First-principles data

Within PBE, Bi_Te^{×} (next to 3 Bi and 3 Sb) in a sheet of BiSbTe3 (calculated in a cell of 20 atoms) is found to have a vertical distance between the top and bottom atoms of 7.545 Å, an average outward movement of the atoms coordinating the defect site of -0.018 Å and a largest atomic shift in the host crystal of 0.089 Å.
Within r2SCAN, a C2SiTa(11-20) slab [R3m] (8.0 Å thick film) is found to have a mean nearest-neighbour (NN) spacing of 1.902 Å, a height difference between the highest and lowest nuclei in the film of 6.537 Å and a shortest interatomic distance d_min of 1.800 Å.
Within PBEsol, CdMgO8Zn6 [Imm2] is found to have a conduction-band effective mass of 0.18 m_e.
Si3Ge5 [P-43m] was studied in PET-MAD-S 1.6 (machine-learned potential), where its shear sound speed (polycrystalline) equals 3.244 km/s and its ΘD (elastic) equals 384.1 K.
The (010) surface of FeB-type TiSi [Pnma] (7.2 Å film) was studied in PBEsol, where its density of states at the Fermi level equals 0.601 states/eV per atom.
An isolated sheet of Ge2MgO4Sn was studied in MACE-MPA-0 (machine-learned potential) (remark: doubtful: the cell and its end members may not have kept one structure), where its mixing enthalpy ΔH_mix with respect to MgSn3O4 and MgGe3O4 in the same 2D structure equals -2.993 meV atom⁻¹.
Si substituting for P in Y2PF3 [Cmmm] (1 in 4) was studied in HSE06@PBE, where its calculated width of the largest electronic gap close to EF equals 1.494 eV, its calculated E_LUMO − E_HOMO equals 1.494 eV, its total magnetic moment per cell equals 1 μB and its maximum local spin moment equals 0.207 μB.
an AsFe2Ni2P(11-20) slab [R-3m] (3.7 Å thick film) was studied in PW91, where its calculated band gap equals 0.00 eV.